Simulation summary

Compound; System; Method; Remark; Result
amorphous Si₂N₂O slab bearing NH₂ (1.7 nm⁻²), OH (3.4 nm⁻²) and NH (3.4 nm⁻²); reaction O-H* + Mo(PhEt)2 → O-Mo(PhEt)(PhEt·H)* (Mo(PhEt)2 = bis(ethylbenzene)molybdenum), 1.18 nm² cell; r²SCAN+rVV10; "this method missed its lab check on barriers; a higher saddle may lie on the way; a lower path may exist; an unconfirmed saddle; its edge-sharing tetrahedra may be unusually reactive; one patch of a glass that a learned potential made; the slab has a lower form"; "surface reaction barrier starting from the adsorbed state 1.43 eV; apparent barrier (transition state vs. separated reactants) 0.47 eV"
bare TiN(100); "reaction Ru(cymene)(chd) → Ru(chd)* + cymene* (Ru(cymene)(chd) = (1,3-cyclohexadiene)(p-cymene)ruthenium) at a full inhibitor layer of aniline (bound by aniline → C6H6N* + ½ H2; 4.5 per nm²), less one molecule per cell,, 1.78 nm² cell"; r²SCAN+rVV10; "not checked against measurements; from a constrained structure, not a true saddle; the inhibitors move aside, over an unknown barrier"; "apparent barrier (transition state vs. separated reactants) 4.46 eV; inhibitor-induced shift in transition-state energy (inhibited minus uninhibited surface, each at its best site) 4.64 eV"